Computed values

We ran DFT (r2SCAN) on LiCo5Al6 (Cmmm) and found that its 400–700 nm absorption cross section per volume of a sphere in water in the small-particle limit is 21 μm²/μm³ and its 700–1350 nm absorption cross section per volume of a sphere in water in the small-particle limit is 6.9 μm²/μm³.
We ran DFT (r2SCAN) on SrPtGaAl2 (I4mm) and found that its 400–700 nm absorption cross section per volume of a sphere in water in the small-particle limit is 20 μm²/μm³ and its 700–1350 nm absorption cross section per volume of a sphere in water in the small-particle limit is 4.6 μm²/μm³.
We ran DFT (r2SCAN) on Ca3PtGa3Sn2 (P-62m) and found that its 400–700 nm absorption cross section per volume of a sphere in water in the small-particle limit is 17 μm²/μm³ and its 700–1350 nm absorption cross section per volume of a sphere in water in the small-particle limit is 3.6 μm²/μm³.
We ran r²SCAN+rVV10 on SnTa3Te6 (P6_3/mcm) and found that its 400–700 nm absorption cross section per volume of a sphere in water in the small-particle limit is 9.5 μm²/μm³ and its 700–1350 nm absorption cross section per volume of a sphere in water in the small-particle limit is 2.1 μm²/μm³.
When LiIrIn2 (Fm-3m) is calculated with DFT (r2SCAN), the 400–700 nm absorption cross section per volume of a sphere in water in the small-particle limit is 24 μm²/μm³ and the 700–1350 nm absorption cross section per volume of a sphere in water in the small-particle limit is 6.5 μm²/μm³.
We ran DFT (r2SCAN) on La3CuAg2In3 (P-62m) and found that its 400–700 nm absorption cross section per volume of a sphere in water in the small-particle limit is 19 μm²/μm³ and its 700–1350 nm absorption cross section per volume of a sphere in water in the small-particle limit is 4.9 μm²/μm³.
When Sc3SiSe2 (Immm) is calculated with DFT (r2SCAN), the 400–700 nm absorption cross section per volume of a sphere in water in the small-particle limit is 15 μm²/μm³ and the 700–1350 nm absorption cross section per volume of a sphere in water in the small-particle limit is 9.3 μm²/μm³.
We ran DFT (r2SCAN) on CaAg2SnSe4 (Imma) and found that its 400–700 nm absorption cross section per volume of a sphere in water in the small-particle limit is 10 μm²/μm³ and its 700–1350 nm absorption cross section per volume of a sphere in water in the small-particle limit is 6.6 μm²/μm³.
When CaNiPd2Ga4 (R-3m) is calculated with DFT (r2SCAN), the 400–700 nm absorption cross section per volume of a sphere in water in the small-particle limit is 22 μm²/μm³ and the 700–1350 nm absorption cross section per volume of a sphere in water in the small-particle limit is 5.6 μm²/μm³.
When TaNbMo4 (Cmmm) is calculated with DFT (r2SCAN), the 400–700 nm absorption cross section per volume of a sphere in water in the small-particle limit is 9.8 μm²/μm³ and the 700–1350 nm absorption cross section per volume of a sphere in water in the small-particle limit is 3.9 μm²/μm³.
We ran DFT (r2SCAN) on La2NiIr3Al4 (P-4m2) and found that its 400–700 nm absorption cross section per volume of a sphere in water in the small-particle limit is 14 μm²/μm³ and its 700–1350 nm absorption cross section per volume of a sphere in water in the small-particle limit is 6.1 μm²/μm³.
We ran DFT (r2SCAN) on Ba2Pt2Ga (C2/c) and found that its 400–700 nm absorption cross section per volume of a sphere in water in the small-particle limit is 22 μm²/μm³ and its 700–1350 nm absorption cross section per volume of a sphere in water in the small-particle limit is 5.2 μm²/μm³.
We ran DFT (r2SCAN) on MnFeIr4Ga2 (P4/mmm) and found that its 400–700 nm absorption cross section per volume of a sphere in water in the small-particle limit is 9.4 μm²/μm³ and its 700–1350 nm absorption cross section per volume of a sphere in water in the small-particle limit is 3.6 μm²/μm³.
We ran DFT (r2SCAN) on VMnAlC (P-3m1) and found that its 400–700 nm absorption cross section per volume of a sphere in water in the small-particle limit is 12 μm²/μm³ and its 700–1350 nm absorption cross section per volume of a sphere in water in the small-particle limit is 5.0 μm²/μm³.
We ran r²SCAN+rVV10 on Ba5LaS6 (C2/m) and found that its 400–700 nm absorption cross section per volume of a sphere in water in the small-particle limit is 0.60 μm²/μm³ and its 700–1350 nm absorption cross section per volume of a sphere in water in the small-particle limit is 8.6 μm²/μm³.
We ran DFT (r2SCAN) on PdCu3Au4 (P4/mmm) and found that its 400–700 nm absorption cross section per volume of a sphere in water in the small-particle limit is 26 μm²/μm³ and its 700–1350 nm absorption cross section per volume of a sphere in water in the small-particle limit is 3.2 μm²/μm³.
We ran DFT (r2SCAN) on Mg6Sn5Bi (Immm) and found that its 400–700 nm absorption cross section per volume of a sphere in water in the small-particle limit is 11 μm²/μm³ and its 700–1350 nm absorption cross section per volume of a sphere in water in the small-particle limit is 3.3 μm²/μm³.
We ran DFT (r2SCAN) on Ta6Mo5Sn (Immm) and found that its 400–700 nm absorption cross section per volume of a sphere in water in the small-particle limit is 9.9 μm²/μm³ and its 700–1350 nm absorption cross section per volume of a sphere in water in the small-particle limit is 3.7 μm²/μm³.
We ran DFT (r2SCAN) on Ca2Pt2Ga3Ge (Cm) and found that its 400–700 nm absorption cross section per volume of a sphere in water in the small-particle limit is 19 μm²/μm³ and its 700–1350 nm absorption cross section per volume of a sphere in water in the small-particle limit is 6.1 μm²/μm³.
When Ho3Cu4Sn4 (C2/m) is calculated with DFT (r2SCAN), the 400–700 nm absorption cross section per volume of a sphere in water in the small-particle limit is 12 μm²/μm³ and the 700–1350 nm absorption cross section per volume of a sphere in water in the small-particle limit is 4.8 μm²/μm³.
When SrRuAsF (P4/nmm) is calculated with DFT (r2SCAN), the 400–700 nm absorption cross section per volume of a sphere in water in the small-particle limit is 15 μm²/μm³ and the 700–1350 nm absorption cross section per volume of a sphere in water in the small-particle limit is 3.4 μm²/μm³.
When Np3Se4 (I-43d) is calculated with DFT (r2SCAN), the 400–700 nm absorption cross section per volume of a sphere in water in the small-particle limit is 8.5 μm²/μm³ and the 700–1350 nm absorption cross section per volume of a sphere in water in the small-particle limit is 5.4 μm²/μm³.
We ran DFT (r2SCAN) on SrIr3Ge7 (R-3c) and found that its 400–700 nm absorption cross section per volume of a sphere in water in the small-particle limit is 8.9 μm²/μm³ and its 700–1350 nm absorption cross section per volume of a sphere in water in the small-particle limit is 3.5 μm²/μm³.
When La2MgNi4Ge3 (P-4m2) is calculated with DFT (r2SCAN), the 400–700 nm absorption cross section per volume of a sphere in water in the small-particle limit is 21 μm²/μm³ and the 700–1350 nm absorption cross section per volume of a sphere in water in the small-particle limit is 7.2 μm²/μm³.
We ran r²SCAN+rVV10 on GeIrSe4 (C2/m) and found that its 400–700 nm absorption cross section per volume of a sphere in water in the small-particle limit is 7.9 μm²/μm³ and its 700–1350 nm absorption cross section per volume of a sphere in water in the small-particle limit is 7.3 μm²/μm³.
We ran DFT (r2SCAN) on BaAuInSn2 (I4mm) and found that its 400–700 nm absorption cross section per volume of a sphere in water in the small-particle limit is 16 μm²/μm³ and its 700–1350 nm absorption cross section per volume of a sphere in water in the small-particle limit is 4.7 μm²/μm³.
When SrPt6Au6 (Immm) is calculated with DFT (r2SCAN), the 400–700 nm absorption cross section per volume of a sphere in water in the small-particle limit is 20 μm²/μm³ and the 700–1350 nm absorption cross section per volume of a sphere in water in the small-particle limit is 4.5 μm²/μm³.
When SrMg5Si3 (Cmcm) is calculated with DFT (r2SCAN), the 400–700 nm absorption cross section per volume of a sphere in water in the small-particle limit is 7.5 μm²/μm³ and the 700–1350 nm absorption cross section per volume of a sphere in water in the small-particle limit is 1.1 μm²/μm³.
When TmZn12 (I4/mmm) is calculated with DFT (r2SCAN), the 400–700 nm absorption cross section per volume of a sphere in water in the small-particle limit is 7.9 μm²/μm³ and the 700–1350 nm absorption cross section per volume of a sphere in water in the small-particle limit is 3.8 μm²/μm³.
We ran DFT (r2SCAN) on Sc2CS (R-3m) and found that its 400–700 nm absorption cross section per volume of a sphere in water in the small-particle limit is 11 μm²/μm³ and its 700–1350 nm absorption cross section per volume of a sphere in water in the small-particle limit is 2.9 μm²/μm³.
We ran DFT (r2SCAN) on BaMg2Si2 (P4/nmm) and found that its 400–700 nm absorption cross section per volume of a sphere in water in the small-particle limit is 11 μm²/μm³ and its 700–1350 nm absorption cross section per volume of a sphere in water in the small-particle limit is 6.8 μm²/μm³.
When Sc5PtGa4 (P4/mmm) is calculated with DFT (r2SCAN), the 400–700 nm absorption cross section per volume of a sphere in water in the small-particle limit is 15 μm²/μm³ and the 700–1350 nm absorption cross section per volume of a sphere in water in the small-particle limit is 3.9 μm²/μm³.